trigonal Ta4Sr3Ba2O15 in No. 156 by hybrid DFT (HSE06) => volumetric mass density 7.544 g cm⁻³, mean distance to the closest neighbouring atom 2.066 angstrom, unit-cell parameter a 5.714 angstrom, lattice parameter c 11.69 angstrom, mean nearest-neighbour (NN) distance of barium for a coordination number of 9 2.825 angstrom, mean nearest-neighbour (NN) distance of strontium for a coordination number of 9 2.779 angstrom
tetragonal Ni5Sc4Ca in No. 123 by hybrid DFT (HSE06) (remark: doubtful: it includes the strain energy of another functional's geometry) => ΔH_f -0.4 eV per atom
CuSe2 (copper diselenide), film with its surfaces parallel to the (10-10) planes, approximately 10 Å thick by DFT (LDA) => D(E) averaged from about 0.2 eV below to about 0.2 eV above E_F 0.541 states/eV per atom
orthorhombic Al3Cu2NiScY2 in No. 38, gold substitutional on copper (AuCu), 1 out of 8 by HISS => D(E) averaged from about 0.4 eV below to about 0.4 eV above E_F 0.445 states/eV per atom
(100) tetragonal ZrRa2O4 surface in No. 139, 10.5 Å thick film by HISS => theoretical min. direct gap 3.970 eV
Pt5PdS12 in C2/m by r²SCAN+D3(BJ) => unit-cell parameter a 6.120 angstrom, b-axis length 10.60 angstrom, lattice parameter c 10.78 angstrom, volumetric mass density 7.091 g cm⁻³, mean distance to the closest neighbouring atom 2.384 angstrom, conventional-cell β 100.9 °
Y3PtPd2Sn3 in P-62m by PET-MAD-S 1.6 (machine-learned potential) => elastic modulus C44 55.60 GPa, isotropic Poisson ratio (VRH) 0.286, longitudinal wave velocity of the polycrystalline aggregate 4.193 km/s, polycrystalline shear wave velocity 2.296 km/s, Θ_D (elastic) 273.1 K
trigonal Sn2ZrSe6 in No. 164, neutral tin antisite on the zirconium site (SnZr), calculated in a cell of 36 atoms by r²SCAN+D3(BJ) => theoretical ε(lowest unoccupied) − ε(highest occupied) 0.000 eV
hexagonal Ga3IrY2 in No. 194, silicon substitutional on gallium (SiGa), 1 out of 18 by DFT (r2SCAN) => unit-cell parameter a 5.474 angstrom, lattice parameter c 8.568 angstrom, mean distance between the dopant and its 12 nearest neighbours 2.921 angstrom, relative variation of the volume per atom -0.323 %
wolframite-type gallium orthotantalate in No. 13, calcium substitutional on gallium (CaGa), 1 out of 4 by TASK => total magnetic moment per cell 1 Bohr magnetons, maximum spin magnetic moment on a single atom 0.168 Bohr magnetons
rhombohedral CrNaSe2 in No. 160, chlorine substitutional on selenium (ClSe) (site 2 of 2), 1 out of 14 by DD-r²SCANH => theoretical max. energy gap near E_F 0.956 eV, theoretical ε(lowest unoccupied) − ε(highest occupied) 0.277 eV, total magnetic moment per cell 22 Bohr magnetons, maximum spin magnetic moment on a single atom 3.449 Bohr magnetons
monoclinic GaCl (gallium(I) chloride) in No. 12, atomically thin sheet, 1 ML by r²SCAN+D4 => ionization potential (IP) 4.9 eV
(100) tetragonal AlZn3La surface in No. 107, 6.5 Å thick film by DFT (r2SCAN) => surface energy 1.2 J/m2
BaCuGe3 in I4mm, K substituting for Ba, 1 in 5 by DFT (r2SCAN) => unit-cell parameter a 4.508 angstrom, lattice parameter c 10.32 angstrom, mean distance between the dopant and its 18 nearest neighbours 3.468 angstrom, relative variation of the volume per atom -0.966 %
tetragonal In10NiLa2 in No. 139, neutral indium antisite on the lanthanum site (InLa), calculated in a cell of 26 atoms by DFT-PBEsol (remark: doubtful) => D(E) averaged from about 0.4 eV below to about 0.4 eV above E_F 0.399 states/eV per atom
tetragonal GaAl3Li4Se8 in No. 119 by hybrid DFT (HSE06) => average volume per atom 23 Å³ per atom
ScGeSb3Te7 in P3m1, neutral Te vacancy (site 7 of 7), 36-atom cell, from the pure elements by MACE-MPA-0 (machine-learned potential) (remark: doubtful: it includes the strain energy of another functional's geometry) => defect formation energy 1.2 eV
orthorhombic W3VC4 in No. 42 by r²SCAN-L => D(E) averaged from about 0.4 eV below to about 0.4 eV above E_F 0.463 states/eV per atom
(001) monoclinic SnRbCl2I surface in No. 11, 8.2 Å thick film by DFT (r2SCAN) => z_max − z_min of the slab's atomic positions 6.255 angstrom, shortest interatomic distance 2.494 angstrom
NaSr3Be3B3O9F4 in R3m, neutral F interstitial, 46-atom cell, from the pure elements by DFT (r2SCAN) => defect formation energy -0.6 eV
Sc2S3 in R-3c, (10-10) surface, 7.4 Å film by EV93 => ionization potential (IP) 6.1 eV
rhombohedral LaH2I in No. 166, atomically thin sheet, 2-layer stack by optB88-vdW => theoretical min. direct gap 2.432 eV
tetragonal ZnSc2Mg in No. 123, neutral vacant magnesium site (VMg), calculated in a cell of 32 atoms by hybrid DFT (HSE06) => D(E) averaged from about 0.4 eV below to about 0.4 eV above E_F 0.675 states/eV per atom
CrMn2Si in P4/mmm, (110) surface, 5.9 Å film by WC (remark: doubtful) => work function Φ 4.7 eV